DFT results

HfHgSe₂ (P3m1) / WC / CBM effective mass: 0.38 m_e
rock salt BaTe / PBEsol / CBM effective mass: 0.34 m_e
Na₂SSe₃SnZn (Cm) / PBEsol / CBM effective mass: 0.18 m_e
CGa₂O (P-4m2) / PBEsol / CBM effective mass: 0.16 m_e